Calculated properties

Within GGA-PBEsol, SnGe3C2 (space group P3m1) is found to have a lowest optical phonon at the zone centre (negative if imaginary) of 65.96 cm⁻¹. Within DFT-LDA, monoclinic WSnF5 (space group C2/c) is found to have a lowest optical phonon at the zone centre (negative if imaginary) of -50.95 cm⁻¹. orthorhombic Au2Ag3 (space group Immm) was studied in EAM (force field), where its lowest optical phonon at the zone centre (negative if imaginary) equals 47.64 cm⁻¹. Within GGA-PBEsol, LiNbFeSn (space group F-43m) is found to have a lowest optical phonon at the zone centre (negative if imaginary) of 196.8 cm⁻¹. tetragonal FeCoPt4Ni4 (space group P4mm) was studied in PET-OMat-S (machine-learned potential), where its lowest optical phonon at the zone centre (negative if imaginary) equals 44.83 cm⁻¹. Within PET-OMat-S (machine-learned potential), tetragonal Hf5Co4Pd (space group P4/mmm) is found to have a lowest optical phonon at the zone centre (negative if imaginary) of 33.90 cm⁻¹. Ti2IrSi2 (space group P4/mbm) was studied in GGA-PBEsol, where its lowest optical phonon at the zone centre (negative if imaginary) equals 82.57 cm⁻¹. Within SevenNet-l3i5 (machine-learned potential), SrGa6 (space group P4/nbm) is found to have a lowest optical phonon at the zone centre (negative if imaginary) of -42.32 cm⁻¹. Within MACE-MPA-0 (machine-learned potential), monoclinic MnFe2Pt8 (space group C2/m) is found to have a lowest optical phonon at the zone centre (negative if imaginary) of 71.35 cm⁻¹. hexagonal Sc3Zn4Si2 (space group P-62m) was studied in PET-OMat-S (machine-learned potential), where its lowest optical phonon at the zone centre (negative if imaginary) equals 117.9 cm⁻¹. Within GGA-PBEsol, trigonal MgAs2O6 (space group P-31m) is found to have a lowest optical phonon at the zone centre (negative if imaginary) of 189.8 cm⁻¹, a mean electronic relative permittivity of 3.741, a long-wavelength refractive index (mean over directions) of 1.934 and a birefringence (extraordinary less ordinary index) of -0.231. Within PET-OMat-S (machine-learned potential), hexagonal La3CoAl3Si2 (space group P-62m) is found to have a lowest optical phonon at the zone centre (negative if imaginary) of 99.51 cm⁻¹. orthorhombic Pt3Sn2 (space group Pnma) was studied in GGA-PBEsol, where its lowest optical phonon at the zone centre (negative if imaginary) equals -31.62 cm⁻¹. Within GGA-PBEsol, orthorhombic TaMoSi (space group Ima2) is found to have a lowest optical phonon at the zone centre (negative if imaginary) of 123.0 cm⁻¹. Within GGA-PBEsol, SrCaAu2Ga2 (space group P-3m1) is found to have a lowest optical phonon at the zone centre (negative if imaginary) of 57.38 cm⁻¹. tetragonal MoPt2Ag (space group P4/mmm) was studied in PET-MAD-S 1.6 (machine-learned potential), where its lowest optical phonon at the zone centre (negative if imaginary) equals 93.02 cm⁻¹. monoclinic Ba2GeO2Te2 (space group P2_1/m) was studied in GGA-PBEsol, where its lowest optical phonon at the zone centre (negative if imaginary) equals 36.29 cm⁻¹. monoclinic Ta3TiC3Si (space group Cm) was studied in GGA-PBEsol, where its lowest optical phonon at the zone centre (negative if imaginary) equals 101.5 cm⁻¹. tetragonal Cd2SnSiAs4 (space group I-4) was studied in GGA-PBEsol, where its lowest optical phonon at the zone centre (negative if imaginary) equals 42.37 cm⁻¹. Within SevenNet-0 (machine-learned potential), GaAl4P4As (space group Imm2) is found to have a lowest optical phonon at the zone centre (negative if imaginary) of 76.95 cm⁻¹. Within PET-OMat-S (machine-learned potential), hexagonal ZnWN2 (space group P6_3/mmc) is found to have a lowest optical phonon at the zone centre (negative if imaginary) of 27.39 cm⁻¹. Al2PAs (space group P-6m2) was studied in r²SCAN, where its lowest optical phonon at the zone centre (negative if imaginary) equals 169.9 cm⁻¹. Within r²SCAN, tetragonal Sc4CoCu3 (space group P4/mmm) is found to have a lowest optical phonon at the zone centre (negative if imaginary) of 79.82 cm⁻¹. Within PET-MAD-S 1.6 (machine-learned potential), orthorhombic TaNb3C2 (space group Pmn2_1) is found to have a lowest optical phonon at the zone centre (negative if imaginary) of 85.22 cm⁻¹. Within r²SCAN, tetragonal Mn8Si (space group I4/mmm) is found to have a lowest optical phonon at the zone centre (negative if imaginary) of 109.4 cm⁻¹. Within PET-OMat-S (machine-learned potential), monoclinic Pt2Ni5Ga2 (space group C2/m) is found to have a lowest optical phonon at the zone centre (negative if imaginary) of 79.71 cm⁻¹. Within GGA-PBEsol, hexagonal Au2In3 (space group P6_3/mmc) is found to have a lowest optical phonon at the zone centre (negative if imaginary) of 34.96 cm⁻¹. Within PET-MAD-S 1.6 (machine-learned potential), tetragonal MgPd5Al4 (space group P4/mmm) is found to have a lowest optical phonon at the zone centre (negative if imaginary) of 60.86 cm⁻¹. Within GGA-PBEsol, rhombohedral TiNb3CN3 (space group R3m) is found to have a lowest optical phonon at the zone centre (negative if imaginary) of 118.0 cm⁻¹. Within GGA-PBEsol, monoclinic AuAgCuIn3 (space group C2/m) is found to have a lowest optical phonon at the zone centre (negative if imaginary) of 20.21 cm⁻¹. monoclinic La2RhGa (space group P2_1/m) was studied in PET-OMAD-S (machine-learned potential), where its lowest optical phonon at the zone centre (negative if imaginary) equals 48.64 cm⁻¹. Within MACE-MPA-0 (machine-learned potential), orthorhombic Ru2CuAl3 (space group Cmmm) is found to have a lowest optical phonon at the zone centre (negative if imaginary) of 122.2 cm⁻¹.